Computed values

| Crystal | Case | Theory | Remark | Energy change from the isolated neutral site and gaseous HCl to the initial state [eV] | Apparent activation energy relative to the separated neutral site and gas-phase HCl [eV] | ΔE<sub>FS</sub> vs. neutral site + HCl(g) [eV] |
|---|---|---|---|---|---|---|
| regular Si-O bond near the a-La<sub>2</sub>O<sub>3</sub>/a-SiO<sub>2</sub> interface | 2.7 Å into the amorphous SiO2 from interface 1, total charge 0, reaction: Si-O + HCl → Si-Cl + H-O | HISS | one path at one site in one model; may include a change elsewhere in the stack; not checked against measurements | -0.05 | 3.09 | -0.69 |